amorphous SiO2 with 4.1 F per nm², etch step (*O)SiF3 + CF2(g) → SiF3-CF2-*O (CF2 inserting into the Si-O back bond; once the site has reacted with 1 HF), at a site with one Si that starts bonded to F at 1.56, F at 1.57, F at 1.57 and O at 1.61 Å, whose 1.61 Å bond breaks, 1.45 nm² cell; r2SCAN+rVV10 (remark: one patch of a glass that a learned potential made; one site of one small amorphous model; the surface is metastable, as it has a lower form; charges from the smooth valence density); q_Bader(reacting O) at the TS: -1.50 e; q_Bader(reacting Si) at the TS: 3.27 e; q_Bader(reacting C) at the TS: 1.24 e